r²SCAN+rVV10 predicts that ZrTe2 (space group R-3m) has a daylight through a 10 nm film of 63 %, a width of hyperbolic range of 0.13 eV and a mean interband ε2 from 800 to 2500 nm of 14. r²SCAN+rVV10 predicts that monoclinic Cs5Pb2S4 (space group C2/m) has a daylight through a 10 nm film of 80 %, a width of hyperbolic range of 0.66 eV and a mean interband ε2 from 800 to 2500 nm of 0.42. r2SCAN gives Y4AsS3 (space group I4/mmm) a daylight through a 10 nm film of 87 %, a width of hyperbolic range of 0.00 eV and a mean interband ε2 from 800 to 2500 nm of 2.8. r²SCAN+rVV10 gives tetragonal SrAg2InSe4 (space group I-42m) a daylight through a 10 nm film of 62 %, a width of hyperbolic range of 0.59 eV and a mean interband ε2 from 800 to 2500 nm of 1.3. r2SCAN predicts that tetragonal SrY2Au2 (space group P4/mbm) has a daylight through a 10 nm film of 39 %, a width of hyperbolic range of 0.00 eV and a mean interband ε2 from 800 to 2500 nm of 37. r2SCAN predicts that tetragonal Cu3NiS4 (space group I-42m) has a daylight through a 10 nm film of 77 %, a width of hyperbolic range of 0.00 eV and a mean interband ε2 from 800 to 2500 nm of 29. r2SCAN gives hexagonal InNb6Te3Se5 (space group P-6) a daylight through a 10 nm film of 28 %, a width of hyperbolic range of 0.31 eV and a mean interband ε2 from 800 to 2500 nm of 9.2. r2SCAN gives monoclinic Y2HfNbN4 (space group P2/m) a daylight through a 10 nm film of 61 %, a width of hyperbolic range of 0.00 eV and a mean interband ε2 from 800 to 2500 nm of 24. r2SCAN gives rhombohedral CaYIn4O8 (space group R3m) a daylight through a 10 nm film of 93 %, a width of hyperbolic range of 0.10 eV and a mean interband ε2 from 800 to 2500 nm of 0.70. r2SCAN gives SrAuGa (space group P63/mmc) a daylight through a 10 nm film of 42 %, a width of hyperbolic range of 0.00 eV and a mean interband ε2 from 800 to 2500 nm of 16. r2SCAN gives Ca2AgAu2 (space group P4/mbm) a daylight through a 10 nm film of 42 %, a width of hyperbolic range of 0.00 eV and a mean interband ε2 from 800 to 2500 nm of 31. r2SCAN predicts that trigonal Ba3BiSn2O9 (space group P-3m1) has a daylight through a 10 nm film of 86 %, a width of hyperbolic range of 0.53 eV and a mean interband ε2 from 800 to 2500 nm of 0.00. r2SCAN gives orthorhombic Sr3InAlSn2 (space group Imm2) a daylight through a 10 nm film of 24 %, a width of hyperbolic range of 0.47 eV and a mean interband ε2 from 800 to 2500 nm of 8.6. r2SCAN predicts that orthorhombic Ca3Au4Zn4 (space group Immm) has a daylight through a 10 nm film of 33 %, a width of hyperbolic range of 0.00 eV and a mean interband ε2 from 800 to 2500 nm of 52. r²SCAN+rVV10 gives RbAg2Br6 (space group C2/m) a daylight through a 10 nm film of 77 %, a width of hyperbolic range of 1.02 eV and a mean interband ε2 from 800 to 2500 nm of 1.4. r2SCAN gives FeB-type YbAg a daylight through a 10 nm film of 37 %, a width of hyperbolic range of 0.00 eV and a mean interband ε2 from 800 to 2500 nm of 49. r2SCAN gives monoclinic Zr5O2N5 (space group C2/m) a daylight through a 10 nm film of 71 %, a width of hyperbolic range of 0.84 eV and a mean interband ε2 from 800 to 2500 nm of 2.3. r²SCAN+rVV10 gives Sr2Y3Te6 (space group C2/m) a daylight through a 10 nm film of 79 %, a width of hyperbolic range of 0.04 eV and a mean interband ε2 from 800 to 2500 nm of 0.04. r2SCAN predicts that orthorhombic Ca3LaS4 (space group Cmmm) has a daylight through a 10 nm film of 92 %, a width of hyperbolic range of 0.00 eV and a mean interband ε2 from 800 to 2500 nm of 0.59. r²SCAN+rVV10 predicts that hexagonal BaLa3S4 (space group P63/mmc) has a daylight through a 10 nm film of 82 %, a width of hyperbolic range of 0.00 eV and a mean interband ε2 from 800 to 2500 nm of 12. r2SCAN predicts that orthorhombic Sc4ZrN5 (space group Immm) has a daylight through a 10 nm film of 88 %, a width of hyperbolic range of 0.00 eV and a mean interband ε2 from 800 to 2500 nm of 3.6. r²SCAN+rVV10 gives Fr2NaI (space group P4/mmm) a daylight through a 10 nm film of 89 %, a width of hyperbolic range of 0.80 eV and a mean interband ε2 from 800 to 2500 nm of 8.1. r2SCAN predicts that monoclinic Ti4CN3 (space group P2/c) has a daylight through a 10 nm film of 70 %, a width of hyperbolic range of 0.00 eV and a mean interband ε2 from 800 to 2500 nm of 32. r²SCAN+U gives tetragonal BaPrMn2O5 (space group P4/mmm) a daylight through a 10 nm film of 94 %, a width of hyperbolic range of 1.05 eV and a mean interband ε2 from 800 to 2500 nm of 0.11.